Simulation summary

| compound | case | theory | remark | result |
|---|---|---|---|---|
| freestanding ZrO2 membrane with (001) faces and 6 cation layers, derived from the monoclinic P21/c polymorph | 2×1 cell, bare faces, 1 lanthanum in place of zirconium and 1 fluorine in place of oxygen per 54 Å² cell, dopants in the second cation layer | r2SCAN+rVV10 | not checked against measurements | mean effective coordination number of La 7.3; mean bond length of La 2.417 Å; mean Bader charge of La 2.17 e; mean number of cations bound to F 3; mean bond length of F 2.250 Å; mean Bader charge of F -0.81 e |
| threefold-coordinated Ge (three Ge neighbours) with added OH, close to the interface of HfO2 on Ge(001) | interface 2 (lower Ge(001) face in contact with HfO2), 0.6 Å into the Ge | TASK | one site in one model; one charge is only metastable; a lower structure may be missing; the passivant also bonds to other atoms; the passivant doesn't stay bonded at the defect; the defect moves or rebonds away from this site; a nearby site is lower; a lower state of another sort isn't counted; its depth differs with its charge; the same calculation in HSE06 missed its lab check | transition level above valence band of Ge (0/-2) 0.94 eV |
| clean Ir(111) | band of the bend of IrH bonded to 9 Ir (the lower in wavenumber of 2 such; one mode per cell) at the reacting site before the step Br* + H* → HBr (earlier: HBr dissociates at a bond to H), cell area 1.0 nm² | rev-vdW-DF2 | not checked against measurements | infrared intensity (per cell, field normal to the surface) 0.0 km/mol |
| a-In–Ga–Zn–O with cation ratio In:Ga:Zn = 3:2:1 | O atom (bonded to 2 In and 1 Ga; 2.48 Å from the defect) at interstitial H (charge +1; as a hydroxyl; nearest metals Ga at 2.5 Å, In at 2.6 Å, In at 2.8 Å, In at 3.1 Å and In at 3.3 Å) | DFT (r2SCAN) | such values missed their lab check; a learned potential made the glass | quadrupole coupling C_Q of ¹⁷O 5.27 MHz; field-gradient asymmetry η 0.02 |
| reaction Ni(tmeda)Cl2* → Ni(tmeda)Cl* + Cl* on Al/Ni-terminated NiAl(110) precovered with 7.3 CH3 per nm² | 1.64 nm² cell, tmeda: tetramethylethylenediamine | harmonic transition-state theory on optB88-vdW//rev-vdW-DF2 | the same calculation in rev-vdW-DF2 missed its lab check on clean surfaces' barriers; any barrier to entering the layer is left out; only an estimate, as no saddle converged; may be too fast, as any rise to the separated fragments isn't counted | log10 of the reaction probability per collision from the gas (300 °C, if the layer doesn't block it) -0.1 |
| hydroxylated bixbyite Y2O3(111), with 3.1 bridging OH per nm² | Cl atom (in ClMoO2; bonded to Mo, and to Y of the surface) of reacted MoO2Cl2 (split into ClMoO2 (on O and Y) and Cl (on Y)), coverage 0.52 per nm² | HSE06 ΔSCF on r2SCAN+rVV10 geometries | its lab check passed, but had no case like this; other products may be lower | core-level Cl 2p3/2 binding energy (from the vacuum level of the adsorbate-free surface, calibrated to one measured line) 202.67 eV |
| Li/B co-doped rocksalt ZnO with 4.17% Li and 4.17% B on the cation sites | relaxed lattice parameters and positions (zero stress), one Zn44Li2B2O48 SQS, no configurational averaging | HSE06 on r2SCAN+rVV10 geometries | not checked against measurements | highest filled level relative to the wurtzite phase's (aligned at the anions) -0.07 eV; lowest empty level relative to the wurtzite phase's (aligned at the anions) 0.24 eV |
| reaction of SnCl2 with CH3SH to form Sn(CH3S)Cl and HCl in the gas phase | - | PBE0-D3(BJ)//ωB97X-D3(BJ) | the same calculation in ωB97M-V missed its lab check on activation energies; the saddle lies below the separated products | activation enthalpy at 298 K (from separated reactants, singlet path) -4.1 kJ/mol |
| the reaction MoO2Br2* + SiI3* → MoO2Br* + SiBrI3* on Mo/Si-terminated tetragonal MoSi2(110) | - | RPBE//rev-vdW-DF2 | a much lower path may exist | activation barrier from the separately adsorbed reactants 1.26 eV |
| intermediate complex in the ligand exchange Ta(CH3)F4 + Al(CH3)3 → Ta(CH3)2F3 + Al(CH3)2F in the gas phase | singlet spin state, old bonds retained alongside the new | ωB97X-D3(BJ) | - | Ta-F distance (bond that the reaction breaks) 2.10 Å; Ta-F Mayer bond order (bond that the reaction breaks) 0.45; Al-C distance (bond that the reaction breaks) 2.13 Å; Al-C Mayer bond order (bond that the reaction breaks) 0.56; Ta-C distance (bond that the reaction forms) 2.38 Å; Ta-C Mayer bond order (bond that the reaction forms) 0.58 |
| perovskite BaTiO3 with 1 Sc for Ti and 1 F for O in 8 formula units | lowest arrangement found, stress-free, space group Cm, pseudocubic axes a ≤ b ≤ c | DFT (PBEsol) | the same calculation in r2SCAN+rVV10 missed its lab check; the cell is polar, so this may be a frozen ferroelectric's response | soft-mode frequency along a 156 cm-1; soft-mode frequency along b 156 cm-1; soft-mode frequency along c 151 cm-1; soft-mode share of the ionic permittivity along a 0.18; soft-mode share of the ionic permittivity along b 0.18; soft-mode share of the ionic permittivity along c 0.40 |
| clean (100) surface of NiO | reaction NiCl2(PMe3)* + PMe3(g) → NiCl2(PMe3)2* at a top Ni atom (originally bonded to 5 O), 1.38 nm² surface cell | HSE06-D3(BJ)//r2SCAN+rVV10 | not checked against measurements | reaction energy of the ligand's uptake -0.71 eV |